Calculated properties

When Ti3PdZn2 [P4mm] is calculated with DFT-r2SCAN, the DOS at the Fermi level is 0.52 per eV per atom.
We ran DFT-r2SCAN on YMg5Ag6 [P2/m] and found that its DOS at the Fermi level is 0.36 per eV per atom.
We ran DFT-r2SCAN on hexagonal Ca₂TiIr₃ [P6₃/mmc] and found that its DOS at the Fermi level is 0.78 per eV per atom.
We ran DFT-r2SCAN on cubic Rh₃VS₄ [P-43m] and found that its DOS at the Fermi level is 0.33 per eV per atom.
We ran DFT-r2SCAN on Sc5Zr5Ga6 [Amm2] and found that its DOS at the Fermi level is 0.73 per eV per atom.
We ran DFT-r2SCAN on BaPtP [P-6m2] and found that its DOS at the Fermi level is 0.45 per eV per atom.
We ran DFT-r2SCAN on monoclinic NiRhAs₆ [C2/m] and found that its DOS at the Fermi level is 0.39 per eV per atom.
When CrTh2N3 [Immm] is calculated with DFT-r2SCAN, the DOS at the Fermi level is 0.12 per eV per atom.
When Eu3InO [Pm-3m] is calculated with r2SCAN+rVV10, the DOS at the Fermi level is 1.80 per eV per atom.
We ran DFT-r2SCAN on hexagonal Hf₂Be₁₇ [P6₃/mmc] and found that its DOS at the Fermi level is 0.13 per eV per atom.
When orthorhombic La₂RhIn₃ [Pmm2] is calculated with DFT-r2SCAN, the DOS at the Fermi level is 0.70 per eV per atom.
We ran DFT-r2SCAN on tetragonal TiTaAl₆ [P4/mmm] and found that its DOS at the Fermi level is 0.25 per eV per atom.
When tetragonal WPd₂Au [P4/mmm] is calculated with DFT-r2SCAN, the DOS at the Fermi level is 0.48 per eV per atom.
When rhombohedral GaSnO₂ [R-3m] is calculated with DFT-r2SCAN, the DOS at the Fermi level is 0.10 per eV per atom.
We ran DFT-r2SCAN on La2Pt4Sn3Ge [P-4m2] and found that its DOS at the Fermi level is 0.53 per eV per atom.
When cubic YScCuIn [F-43m] is calculated with DFT-r2SCAN, the DOS at the Fermi level is 0.61 per eV per atom.